According to PBE0-D3(BJ), gaseous Ti(MeCp)(NEt2)3 has a permanent dipole moment of 0.52 D, a HOMO level of -5.44 eV, a calculated ε_LUMO − ε_HOMO of 4.73 eV, a zero-point vibrational correction of 1393.8 kJ mol⁻¹, a standard absolute molar entropy, 298 K of 738 J/(mol K) and a harmonic wavenumber of the strongest infrared band of 3047 cm⁻¹.
At the rev-vdW-DF2 level, N_Zr in ZrSi2(021) (Si-terminated, site depth 1.1 Å) (axes c < a < b, N relaxes off the site) (remark: metastable, as a structure with a displaced host atom lies lower) shows a height of N relative to the top atomic plane of the clean surface of 0.29 Å, an off-site displacement of N of 2.39 Å, a shortest d(N–Si) of 1.73 Å, a net Bader charge of N of -2.00 e and a maximal displacement magnitude among host atoms of 0.35 Å.